Simulation summary

splitting of surface-bound HCOOH into surface-bound HCOO and H on the molybdenum (321) surface already carrying 2.4 cyclopentadienyl ligands per square nanometer, simulation cell of 1.67 nm² in the surface plane by rev-vdW-DF2 (remark: this method missed its lab check on clean surfaces' barriers; the layer has a lower arrangement that the search missed; the clean surface's cell may differ in width) -> energy of the transition state less that on the clean surface, both relative to the gas -0.20 eV